DFT results

ordered LaNi2In0.5Ga1.5 (P-4m2), neutral point defect Ga_Ni (site 2 of 3), 30 atoms/cell / LDA / average DOS within approximately ±0.4 eV of the Fermi level 0.734 states/eV per atom
SrMg5Se5S (Cm) / PET-OMAD-S (machine-learned potential) / G_VRH 37.79 GPa / modulus of elasticity (Hill average) 93.96 GPa / highest Γ-point phonon frequency of the simulation cell 310.4 cm-1 / mixing energy relative to SrMg5Se6 and SrMg5S6 in the C2/m structure 5.530 meV per atom / isotropic Poisson ratio (VRH) 0.243 / longitudinal sound speed in the polycrystalline material 5.186 km s⁻¹
IrAsTe (Pca21) / PBEsol / aggregate shear-wave velocity V_S 2.939 km s⁻¹ / θ_D from elastic constants 360.3 K
Hg8N4ICl3 (P-3m1) / PBEsol / aggregate shear-wave velocity V_S 1.186 km s⁻¹ / θ_D from elastic constants 134.3 K
TiSn3S6Se2 (R-3m) / r2SCAN / a-axis lattice constant 7.532 angstrom / c-axis length 17.45 angstrom
Y4AsSe3 (Pm-3m), point defect Lu_Y (next to 2 As and 4 Se), on 1 of 16 sublattice sites / AM05+U+SOC / average DOS within approximately ±0.4 eV of the Fermi level 0.432 states/eV per atom
Ca3MgAg2 (P4/mmm), (110) surface, 10.3 Å film / PBEsol / work function 2.83 eV
ordered Hf0.5Zr0.5WC2(010) surface (C2/m), 4.7 Å thin film / HSE12s / work function 3.98 eV
Hf2Nb2Zn (I4/mmm) / PBEsol / average DOS within approximately ±0.2 eV of the Fermi level 0.986 states/eV per atom
SrPbTi6O14 (Pm) / LDA+U / computed electronic band gap 2.22 eV
Ca2ScPt7P3 (I-4m2), neutral point defect V_P (4-fold site), 26-atom supercell, referenced to the pure elements / HSE06 (remark: doubtful: it includes the strain energy of another functional's geometry) / ΔE_f 3.35 eV
Rh2CoSb(100) surface (I4/mmm), 5.9 Å thin film / PBEsol+DMFT / largest paramagnetic-state d-shell local moment at long times 1.876 μ_B / largest instantaneous d-electron local moment 1.975 μ_B
BaSrAg2P2 (P-3m1), Ge substituting for P, 1 in 8 / HSE06 / computed maximum gap around the Fermi energy 0.327 eV / computed E_LUMO − E_HOMO 0.000 eV
Zr2Rh2In (P4/mbm), (100) surface, 3.7 Å film / r2SCAN / γ_surf 1.84 J m-2
Y4PtAl3 (Pmm2), neutral point defect Al_Pt, 32 atoms/cell / r2SCAN+SOC / average DOS within approximately ±0.4 eV of the Fermi level 0.774 states/eV per atom
Ca2MnBiO6(010) surface (C2/m), 5.6 Å thin film / r2SCAN+rVV10 (remark: not the ground state) / ionization potential (IP) 5.39 eV
CaMoSiO5 (C2/c), Bi substituting for Si, 1 in 4 / PBEsol / substitution energy 6.09 eV
PtSSe (C2/m), two-dimensional crystal, 1 layer thick / HSE06+D3 / computed electronic band gap 2.17 eV
HfPt4Se10 (P-3m1), neutral point defect V_Se (site 2 of 5), 45-atom supercell, referenced to the pure elements / rVV10 / ΔE_f 1.67 eV
Ta14WMo (P4/mmm), neutral H interstitial, 32-atom cell, from the pure elements / r2SCAN+D3(BJ)-ATM (remark: doubtful: it includes the strain energy of another functional's geometry) / ΔE_f -0.47 eV
YRh2B2C(100) surface (I4/mmm), 7.5 Å thin film / PBEsol / γ_surf 2.13 J m-2
InSbSe3 (Pnma), (100) surface, 5.0 Å film / PET-OMAD-S (machine-learned potential) / γ_surf 0.20 J m-2
Ir7Pt (Fm-3m), neutral point defect V_Ir (next to 12 Ir), 32-atom simulation cell, Ir-rich chemical potentials / LDA / ΔE_f 2.14 eV
LaAuO3 (P21/m) / PBEsol (remark: doubtful) / electron effective mass m* 1.90 m_e